Simulation summary

r²SCAN predicts that Ca12Ni6In (space group Im-3) has an ωp of 2.34 eV, a r.m.s. Fermi speed of 3.52 ×10⁵ m/s, a ρλ of 32.4 ×10⁻¹⁶ Ω m² and a degree of spin polarization of the current of -44 %.
r²SCAN predicts that Y2BiO5 (space group P2_1/c) has an ωp of 0.76 eV, a r.m.s. Fermi speed of 2.45 ×10⁵ m/s, a ρλ of 227 ×10⁻¹⁶ Ω m², a lowest Drude plasma frequency of 0.20 eV, a largest principal value of ωp of 1.28 eV and a resistivity scaling figure of merit ρλ for the best axis of 84.1 ×10⁻¹⁶ Ω m².
r²SCAN gives SrCaBiF2 (space group I4mm) an ωp of 4.61 eV, a r.m.s. Fermi speed of 11.7 ×10⁵ m/s, a ρλ of 27.1 ×10⁻¹⁶ Ω m², a lowest Drude plasma frequency of 0.12 eV, a largest principal value of ωp of 5.64 eV and a resistivity scaling figure of merit ρλ for the best axis of 18.1 ×10⁻¹⁶ Ω m².
r²SCAN gives Rb2AgPdF6 (space group Fm-3m) an ωp of 1.94 eV, a r.m.s. Fermi speed of 4.28 ×10⁵ m/s, a ρλ of 59.0 ×10⁻¹⁶ Ω m² and a degree of spin polarization of the current of 100 %.
r²SCAN gives HfPd12In3 (space group P4/mmm) an ωp of 3.55 eV, a r.m.s. Fermi speed of 3.63 ×10⁵ m/s, a ρλ of 16.9 ×10⁻¹⁶ Ω m², a lowest Drude plasma frequency of 2.20 eV, a largest principal value of ωp of 4.06 eV and a resistivity scaling figure of merit ρλ for the best axis of 13.8 ×10⁻¹⁶ Ω m².
r²SCAN predicts that Ca4AgSn3 (space group P4/mmm) has an ωp of 4.32 eV, a r.m.s. Fermi speed of 7.78 ×10⁵ m/s, a ρλ of 22.4 ×10⁻¹⁶ Ω m², a lowest Drude plasma frequency of 4.31 eV, a largest principal value of ωp of 4.32 eV and a resistivity scaling figure of merit ρλ for the best axis of 22.4 ×10⁻¹⁶ Ω m².
r²SCAN predicts that Sc8Ga2Al (space group Immm) has an ωp of 1.26 eV, a r.m.s. Fermi speed of 1.50 ×10⁵ m/s, a ρλ of 51.6 ×10⁻¹⁶ Ω m², a lowest Drude plasma frequency of 1.03 eV, a largest principal value of ωp of 1.38 eV and a resistivity scaling figure of merit ρλ for the best axis of 41.8 ×10⁻¹⁶ Ω m².
r²SCAN gives Sc3CoPd2 (space group P4/mmm) an ωp of 4.48 eV, a r.m.s. Fermi speed of 5.49 ×10⁵ m/s, a ρλ of 14.3 ×10⁻¹⁶ Ω m², a lowest Drude plasma frequency of 2.11 eV, a largest principal value of ωp of 5.28 eV and a resistivity scaling figure of merit ρλ for the best axis of 10.6 ×10⁻¹⁶ Ω m².
r²SCAN predicts that LuB2C2 (space group P4/mbm) has an ωp of 5.22 eV, a r.m.s. Fermi speed of 8.02 ×10⁵ m/s, a ρλ of 15.8 ×10⁻¹⁶ Ω m², a lowest Drude plasma frequency of 5.01 eV, a largest principal value of ωp of 5.33 eV and a resistivity scaling figure of merit ρλ for the best axis of 15.5 ×10⁻¹⁶ Ω m².
r²SCAN gives CrFe7 (space group I4/mmm) an ωp of 4.15 eV, a r.m.s. Fermi speed of 3.94 ×10⁵ m/s, a ρλ of 12.6 ×10⁻¹⁶ Ω m², a lowest Drude plasma frequency of 3.37 eV, a largest principal value of ωp of 4.48 eV and a resistivity scaling figure of merit ρλ for the best axis of 11.0 ×10⁻¹⁶ Ω m².
r²SCAN predicts that Y2ZnIn2 (space group C2/m) has an ωp of 2.82 eV, a r.m.s. Fermi speed of 4.10 ×10⁵ m/s, a ρλ of 27.3 ×10⁻¹⁶ Ω m², a lowest Drude plasma frequency of 2.62 eV, a largest principal value of ωp of 2.94 eV and a resistivity scaling figure of merit ρλ for the best axis of 25.1 ×10⁻¹⁶ Ω m².
r²SCAN predicts that Y5RuPt2 (space group Pbam) has an ωp of 1.99 eV, a r.m.s. Fermi speed of 2.50 ×10⁵ m/s, a ρλ of 34.8 ×10⁻¹⁶ Ω m², a lowest Drude plasma frequency of 1.64 eV, a largest principal value of ωp of 2.34 eV and a resistivity scaling figure of merit ρλ for the best axis of 27.4 ×10⁻¹⁶ Ω m².
r²SCAN predicts that Zr2RhSi (space group Amm2) has an ωp of 3.78 eV, a r.m.s. Fermi speed of 3.45 ×10⁵ m/s, a ρλ of 12.8 ×10⁻¹⁶ Ω m², a lowest Drude plasma frequency of 3.08 eV, a largest principal value of ωp of 4.23 eV and a resistivity scaling figure of merit ρλ for the best axis of 10.4 ×10⁻¹⁶ Ω m².
r²SCAN predicts that MgPd6Zn5 (space group Cmmm) has an ωp of 6.79 eV, a r.m.s. Fermi speed of 10.9 ×10⁵ m/s, a ρλ of 12.2 ×10⁻¹⁶ Ω m², a lowest Drude plasma frequency of 5.75 eV, a largest principal value of ωp of 8.44 eV and a resistivity scaling figure of merit ρλ for the best axis of 8.09 ×10⁻¹⁶ Ω m².
r²SCAN gives SmPdSn (space group Pnma) an ωp of 3.49 eV, a r.m.s. Fermi speed of 4.48 ×10⁵ m/s, a ρλ of 19.4 ×10⁻¹⁶ Ω m², a lowest Drude plasma frequency of 3.15 eV, a largest principal value of ωp of 4.01 eV and a resistivity scaling figure of merit ρλ for the best axis of 14.0 ×10⁻¹⁶ Ω m².
r²SCAN gives BaCaLa2Pt (space group P4/mmm) an ωp of 2.69 eV, a r.m.s. Fermi speed of 3.48 ×10⁵ m/s, a ρλ of 24.8 ×10⁻¹⁶ Ω m², a lowest Drude plasma frequency of 2.39 eV, a largest principal value of ωp of 2.83 eV and a resistivity scaling figure of merit ρλ for the best axis of 22.8 ×10⁻¹⁶ Ω m².